First-principles data

* monoclinic hafnium oxide, Nb replacing Hf neighboring the O vacancy, charge -1, spin 1, on the O site with 4 Hf at a mean 2.20 Å, about C1 symmetry, nucleus: Hf with 7 O at 2.04 to 2.26 Å, 3.41 Å from the atom with the most spin: DFT-HSE06 (remark: hardly checked against measurements for such a metal; the isotropic part lacks core polarization) isotropic ¹⁷⁷Hf hyperfine coupling a 8.85 MHz, axial ¹⁷⁷Hf hyperfine coupling b (A∥ = a + 2b) -0.20 MHz
* HZO (#7), N replacing O neighboring N replacing O, polar orthorhombic phase, Hf and Zr in alternate (001) planes, charge +1, spin 1/2, on the O site with 1 Hf and 2 Zr at a mean 2.11 Å and the O site with 1 Hf and 2 Zr at a mean 2.11 Å, about C1 symmetry, nucleus: Hf with 6 O at 2.05 to 2.23 Å and 2 N at 2.16 to 2.90 Å, 2.16 Å from the atom with the most spin: DFT-HSE06 (remark: the isotropic part lacks core polarization) isotropic ¹⁷⁷Hf hyperfine coupling a -5.29 MHz, axial ¹⁷⁷Hf hyperfine coupling b (A∥ = a + 2b) 0.73 MHz